First-principles data

| Compound | Case | Functional | Remark | Mean Pd–Pd back-bond ICOHP before modification (intact bonds, lifted surface Pd bonded to 4 added Cl) [eV] | Average ICOHP of the intact back bonds to Pd after modification, for a lifted surface Pd atom bonded to 4 added Cl [eV] |
|---|---|---|---|---|---|
| Cl/Pd(110) with 18.7 Cl atoms nm⁻² adsorbed on the originally clean surface | 0.86 nm² cell | r²SCAN+rVV10 | a rebuilt layer, which a real surface needn't reach; from a provisional projection; its electronic state is in doubt; r2SCAN+rVV10's magnetism here may be an artefact | -1.00 | -0.52 |